Simulation summary

formula; space group; theory; density of states within about 0.2 eV of the Fermi level [states/eV per atom]; mean Fermi velocity [10⁵ m/s]
tetragonal RbF2; #139; HSE; 1.256; 1.385